[r2SCAN meta-GGA] orthorhombic Ba₂SiO₄: high-frequency dielectric constant ε∞ (r2SCAN) = 3.35
[r2SCAN+rVV10] monoclinic Bi₂Na₆O in C2/c, no. 15: density = 4.29 g/cm3, signed distance to the hull of all other phases (positive above) = 38 meV per atom, cohesive energy of the solid = 2.38 eV atom⁻¹
[r2SCAN meta-GGA] cubic Al₁₆Fe₇Ti₆ (311) in Fm3̄m, no. 225: surface energy = 2.0 J/m^2
[r2SCAN+rVV10] trigonal WTl₂O₄ (011̄2) in P3̄m1, no. 164: surface energy = 0.3 J/m^2